| crystal | symmetry | system | functional | remark | mean in-plane tensile surface stress [N/m] |
|---|---|---|---|---|---|
| BaPd | Cmcm | (010)-oriented surface, Ba-terminated, with Pd beneath | r2SCAN meta-GGA | - | 0.8 |
| ilmenite-type O<sub>3</sub>TiZn | - | (10-17)-oriented surface, O-terminated, with Zn, O and Ti<sub>2</sub>O<sub>2</sub> beneath | r2SCAN meta-GGA | - | 0.9 |
| Ni2Pt3Zn | P4/mmm | (100) surface, ending in half a plane of Ni2Zn over 3 Pt | r2SCAN meta-GGA | - | 1.6 |
| MnSiY | P4/nmm | (001)-oriented surface, Y-terminated, with Si beneath | r2SCAN meta-GGA | - | 1.4 |
| Bi<sub>5</sub>CaY<sub>4</sub> | Immm | (011)-oriented surface, terminated by half a plane of Ca, with Bi beneath | r2SCAN+rVV10 | - | 0.6 |
| AgO<sub>5</sub>PSn | C2/c | (110)-oriented surface, Ag-terminated, with O and OP beneath | r2SCAN meta-GGA | - | 2.1 |
| CuMg<sub>4</sub>Rh | I422 | (100)-oriented surface, terminated by half a plane of RhCu, with 2 Mg beneath | r2SCAN meta-GGA | - | 0.8 |
| FeHoO<sub>3</sub> | Pnma | (001)-oriented surface, terminated by 2 O, with O beneath | r2SCAN+U | 4f levels left out | 2.3 |
| GaPdY<sub>2</sub> | P2<sub>1</sub>/m | (001)-oriented surface, Y-terminated, with Ga beneath | r2SCAN meta-GGA | - | 1.9 |
| rock-salt PbSe | - | (210)-oriented surface, terminated by half a plane of PbSe, with PbSe beneath | r2SCAN+rVV10 | - | 0.2 |
| beta-NV<sub>2</sub> | P-31m | (10-10)-oriented surface, terminated by half a plane of NV2, with NV2 beneath | r2SCAN meta-GGA | - | 0.5 |
| full-Heusler Fe2NbAl | Fm-3m | (110) surface, ending in Fe2NbAl over Fe2NbAl | r2SCAN meta-GGA | - | 3.6 |
| SbSe<sub>3</sub>Si | R-3 | (10-14)-oriented surface, Se-terminated, with Se, Sb and Si beneath | r2SCAN+rVV10 | - | 0.4 |
| stannite CdCu<sub>2</sub>SiTe<sub>4</sub> | - | (001)-oriented surface, terminated by half a plane of Cu, with 2 Te beneath | r2SCAN+rVV10 | - | 0.1 |
| half-Heusler YPdSb | F-43m | (100) surface, ending in half a plane of Pd over YSb | r2SCAN meta-GGA | - | 0.6 |
| Nb<sub>5</sub>Ta | Cmmm | (110)-oriented surface, terminated by half a plane of Nb, with Nb, Nb and Ta beneath | r2SCAN meta-GGA | - | 1.4 |
| GdMg<sub>3</sub> | Fm-3m | (110)-oriented surface, GdMg<sub>3</sub>-terminated, with GdMg<sub>3</sub> beneath | r2SCAN meta-GGA | - | 0.7 |
| Hf3NbC2N2 | R-3m | (10-11) surface, ending in half a plane of Nb over N | r2SCAN meta-GGA | - | -0.8 |
| CaPtSr | Pnma | (001)-oriented surface, Sr-terminated, with Pt beneath | r2SCAN meta-GGA | - | 0.6 |
| ErP | Fm-3m | (110)-oriented surface, ErP-terminated, with ErP beneath | r2SCAN meta-GGA | - | 1.0 |
| AgCuTiTe$_3$(20$\bar{1}$) surface | C2/m, no. 12 | Te-terminated, with Te and TiTe beneath | r2SCAN+rVV10 | - | 0.6 |
| P<sub>5</sub>Y | P2<sub>1</sub>/m | (10-1)-oriented surface, P-terminated, with YP<sub>2</sub> beneath | r2SCAN meta-GGA | - | 1.0 |
| Co<sub>5</sub>Ga<sub>6</sub> | Immm | (001)-oriented surface, Co-terminated, with CoGa<sub>2</sub> beneath | r2SCAN meta-GGA | - | 2.5 |
| AlMg<sub>4</sub> | Immm | (011)-oriented surface, Mg-terminated, with Mg and Al beneath | r2SCAN meta-GGA | - | 0.6 |